{"compound": "Se2 Te1 Zn3", "space_group": "Cc, #9", "method": "HSE06 with spin-orbit coupling where it matters, at 300 K", "density of states effective mass for electrons mde with the HSE06 hybrid functional [m_0]": 0.13}
{"compound": "Mg1 Se4 Zn3", "space_group": "I-42m, #121", "method": "HSE06 with spin-orbit coupling where it matters, at 300 K", "density of states effective mass for electrons mde with the HSE06 hybrid functional [m_0]": 0.16}